DFT results

Ba3MnSb2O6 [P-3m1, trigonal], 300 K; r2SCAN+U; wavenumber below which modes carry 50% of the heat in a polycrystal with 100 nm grains 55 cm⁻¹; wavenumber below which modes carry 90% of the heat in a polycrystal with 100 nm grains 161 cm⁻¹